[r2SCAN meta-GGA] SrNiAgGe2 (I-4m2): colour CIELAB (L*) = 69, colour CIELAB (a*) = -2, colour CIELAB (b*) = -9, colour CIELAB (C*) = 10
[r2SCAN meta-GGA] BaSr(SeO4)2 (R-3): mean Bader basin volume (Ba) = 24.1 Å³, mean Bader basin volume (Sr) = 17.8 Å³, mean Bader basin volume (Se) = 8.3 Å³, mean Bader basin volume (O) = 16.4 Å³
[r2SCAN meta-GGA] YOF (yttrium oxyfluoride) (P2_1/c): gap slope with pressure = 25.8 meV/GPa, theoretical gap slope with log volume = -3.29 eV, theoretical least direct gap slope with log volume = -3.55 eV, hydrostatic bulk modulus = 127 GPa
[r2SCAN meta-GGA] CaZnGa6 (P4/mmm): reflectance (450 nm) = 64 %, reflectance (550 nm) = 66 %, reflectance (633 nm) = 64 %, reflectance (650 nm) = 63 %
[r2SCAN+rVV10] Mg(BF4)2 (magnesium tetrafluoroborate) (C2/m): shear modulus = 24.0 GPa, Young's modulus = 54.4 GPa, Poisson ratio = 0.13, density = 2.71 g/cm³, hydrostatic bulk modulus = 18.2 GPa, universal anisotropy index = 3.9
[r2SCAN shifted to the HSE06 gap] SrBr2·2H2O (C2/c): refractive index at long wavelengths = 1.73, electronic permittivity = 3.00, refractive index at 589 nm = 1.76, birefringence at long wavelengths = 0.056, birefringence at 589 nm = 0.058, Abbe number = 39
[r2SCAN meta-GGA] Hf6Zn5In (Immm): plasma frequency = 3.08 eV, rms Fermi velocity = 3.63 ×10⁵ m/s, resistivity times mean free path = 19.8 ×10⁻¹⁶ Ω m², lowest plasma frequency = 2.88 eV, highest plasma frequency = 3.38 eV, resistivity times mean free path along best axis = 15.6 ×10⁻¹⁶ Ω m²
[r2SCAN+U] BaLaMn2O6 (P4/mmm): mean Bader basin volume (Ba) = 20.2 Å³, mean Bader basin volume (La) = 17.0 Å³, mean Bader basin volume (Mn) = 7.0 Å³, mean Bader basin volume (O) = 11.4 Å³